Calculated properties

Calculations on Al$_{2}$SiZr (I$\bar{4}$m2, No. 119) with r²SCAN yield an average interband dielectric loss factor ε″ over the 800–2500 nm band of 25.

With r²SCAN, we obtain for InN$_{2}$SY$_{4}$ (P$\bar{6}$m2, No. 187) an average interband dielectric loss factor ε″ over the 800–2500 nm band of 13.

Calculations on AgBPt$_{2}$ (R$\bar{3}$m, No. 166) with r²SCAN yield an average interband dielectric loss factor ε″ over the 800–2500 nm band of 29.

Calculations on InPd$_{2}$Ti (P4/mmm, No. 123) with r²SCAN yield an average interband dielectric loss factor ε″ over the 800–2500 nm band of 27.

Calculations on C$_{3}$Sc$_{2}$Ti$_{2}$ (C2/m, No. 12) with r²SCAN yield an average interband dielectric loss factor ε″ over the 800–2500 nm band of 21.

Calculations on Al$_{3}$MgPd$_{12}$ (P4/mmm, No. 123) with r²SCAN yield an average interband dielectric loss factor ε″ over the 800–2500 nm band of 32.

With r²SCAN, we obtain for In$_{4}$IrSr (Pmma, No. 51) an average interband dielectric loss factor ε″ over the 800–2500 nm band of 20.

Calculations on MgSiZn (Pnma, No. 62) with r²SCAN yield an average interband dielectric loss factor ε″ over the 800–2500 nm band of 9.1.

With r²SCAN, we obtain for AlIrTh (P$\bar{6}$2m, No. 189) an average interband dielectric loss factor ε″ over the 800–2500 nm band of 41.

With r²SCAN, we obtain for C$_{2}$NiU (P4/nmm, No. 129) an average interband dielectric loss factor ε″ over the 800–2500 nm band of 35.

With r²SCAN, we obtain for GeHf (Pnma, No. 62) an average interband dielectric loss factor ε″ over the 800–2500 nm band of 42.

Calculations on La$_{2}$Ni$_{3}$P$_{4}$Pd (P$\bar{4}$m2, No. 115) with r²SCAN yield an average interband dielectric loss factor ε″ over the 800–2500 nm band of 30.

Calculations on MoV$_{6}$ (R$\bar{3}$, No. 148) with r²SCAN yield an average interband dielectric loss factor ε″ over the 800–2500 nm band of 27.

With r²SCAN, we obtain for B$_{4}$NiZr (Cmmm, No. 65) an average interband dielectric loss factor ε″ over the 800–2500 nm band of 33.

Calculations on Ag$_{3}$Pt$_{8}$Y (R3m, No. 160) with r²SCAN yield an average interband dielectric loss factor ε″ over the 800–2500 nm band of 51.

Calculations on Y3Ge5 (P-62c) with r²SCAN yield an average interband dielectric loss factor ε″ over the 800–2500 nm band of 33.

Calculations on Al$_{3}$CrRu$_{4}$ (I4/mmm, No. 139) with r²SCAN yield an average interband dielectric loss factor ε″ over the 800–2500 nm band of 31.

Calculations on Nb$_{2}$Ni$_{3}$Rh$_{3}$ (Pmmm, No. 47) with r²SCAN yield an average interband dielectric loss factor ε″ over the 800–2500 nm band of 38.

With r²SCAN, we obtain for Ca$_{5}$Ni$_{9}$P$_{7}$ (P$\bar{6}$, No. 174) an average interband dielectric loss factor ε″ over the 800–2500 nm band of 26.

With r²SCAN, we obtain for AsCuSiTi (P4/nmm, No. 129) an average interband dielectric loss factor ε″ over the 800–2500 nm band of 29.

Calculations on NiPb$_{3}$Y$_{5}$ (P6$_{3}$/mcm, No. 193) with r²SCAN yield an average interband dielectric loss factor ε″ over the 800–2500 nm band of 27.

Calculations on AsBe$_{5}$Rh$_{6}$ (Cmmm, No. 65) with r²SCAN yield an average interband dielectric loss factor ε″ over the 800–2500 nm band of 16.

With r²SCAN, we obtain for Pd3Pt2Zn3 (Immm) an average interband dielectric loss factor ε″ over the 800–2500 nm band of 35.

With r²SCAN, we obtain for BFe$_{4}$La (P6/mmm, No. 191) an average interband dielectric loss factor ε″ over the 800–2500 nm band of 37.